{"formula": "LiNaGa2S4", "sg": "I-4, No. 82", "xc": "optB86b-vdW", "hole mass (harmonic mean over directions) [m_e]": 0.693}
{"formula": "TaNbCSe2", "sg": "P3m1, No. 156", "xc": "rVV10", "lowest optical phonon at the zone centre (negative if imaginary) [cm⁻¹]": 100.8}